Calculated properties

Crystal & Space group & System & Method & Result \\
\hline
Fe$_6$C & C2/m & - & r2SCAN meta-GGA & elastic shear modulus 79 GPa; Young's modulus of elasticity 208 GPa \\
CuCoAuSe$_3$ & P2$_1$/c & NM calculation & r2SCAN+rVV10 & formation energy per atom -0.18 eV per atom \\